First-principles data

Crystal & Space group & Theory & Magnetization M [μB per atom] \\
\hline
NiTh2Te6 & Pm & r2SCAN meta-GGA & 0.00 \\
β-Li3N & - & r2SCAN meta-GGA & 0.00 \\